PBE0-D3(BJ) on r2SCAN+rVV10 geometries run on InGaZnO4 in the amorphous state, reaction Ga-O + H2 → Ga-H + H-O of one molecule with one Ga-O bond, at one 2.11 Å bond picked as typical, with the attacked Ga bonded to 5 O, and the leaving O to 1 Zn, 2 In and 1 Ga at angles of 98°, 110° and 139° to the bond (remark: a learned potential made the glass; reducing the cations instead may be far more favourable) finished: calculated electronic gap of the cell at k = 0 in the transition state (TS) = 3.42 eV, calculated product-state energy gap of the cell at the Gamma point = 2.52 eV
RPBE//r2SCAN+rVV10 run on amorphous Si3N4 with NH2 and NH surface densities of 4.3 and 4.3 nm⁻², etch step (*N)3Si(NH2) + HF(g) + H2O(g) → (*N)3SiF + H2O(g) + NH3(g) (HF replacing NH2, with H2O as the proton's relay), at the Si that starts bonded to N at 1.73, N at 1.73, N at 1.79 and N at 1.79 Å, whose 1.73 Å bond breaks, 1.16 nm² cell (remark: not checked against measurements; one patch of a glass that a learned potential made; one site of one small amorphous model; the surface is metastable, as it has a lower form) finished: pre-reaction coadsorption energy of the two molecules (negative values indicate binding) = -1.02 eV
r2SCAN ΔSCF on r2SCAN+rVV10 geometries run on H/Si(100)-(2×1) (1 ML, one H per dimer atom), C atom (in C4F5; bonded to 2 C, and to Si of the surface) of reacted hexafluorobutadiene (split into C4F5 (on Si) and F (on Si)), coverage 0.85 per nm² (remark: not checked against measurements; other products may be lower) finished: core-level C 1s binding-energy shift (relative to C bonded to 2 C and F in gaseous C4F6) = -4.69 eV, initial-state part of the C 1s shift (relative to C bonded to 2 C and F in gaseous C4F6) = -2.51 eV, final-state (screening) part of the C 1s shift (relative to C bonded to 2 C and F in gaseous C4F6) = -2.18 eV
RPBE + transition-state theory with r2SCAN vibrations run on ZrSi2 in Cmcm, Si vacancy (remark: the same calculation in r2SCAN missed its lab check on diffusion in compounds) finished: log10(D_defect,c / cm² s⁻¹) at 300 °C = -5.7